[LAK on r2SCAN geometries] amorphous indium gallium zinc oxide with an atomic ratio of In:Ga:Zn = 4:2:3, O atom (bonded to 1 In and 2 Ga; 3.75 Å from the defect) at an O vacancy holding one H (charge +1; as H on metal; the missing O was bonded to 3 In; nearest metals In at 2.0 Å, In at 2.2 Å, In at 2.2 Å, Ga at 3.0 Å and Zn at 3.1 Å) (remark: such values missed their lab check; a learned potential made the glass): oxygen-17 quadrupolar coupling C_Q = 4.48 MHz
[rev-vdW-DF2] surface-bound CH3 on (10-11)-oriented hexagonal MoSi2 with silicon termination: ΔE_ZPE,ads = 0.16 eV, net adsorbate charge (Bader partitioning of the electron density) = -0.61 e, ΔΦ (after minus before adsorption) at one adsorbate per 1.07 nm² = -0.36 eV, ω_max of the adsorbate (harmonic) = 3025 cm^-1
[r2SCAN-D4/SMD//B3LYP-D4 with no outer waters] aqueous conversion of [As(H2PO4)(OH)2] (trigonal pyramidal, singlet, ligand bound by 1 phosphoryl O, protonated at phosphoryl O ×2) to [As(H2PO4)(OH)2(H2O)] (seesaw, singlet, ligand bound by 1 phosphoryl O, protonated at phosphoryl O ×2), balanced by liquid water; ligand, in any protonation state: phosphate (remark: not checked against measurements): ΔG° at 25 °C = 13.4 kJ/mol
[HSE06] SiO2 on 3C-SiC(001), Si atom (bonded to 4 C at 1.88 to 1.89 Å; 7.2 Å into the 3C-SiC from the interface) in a stack (remark: one small model of the interface): net charge on Si from ground-state IAO population analysis = 1.05 e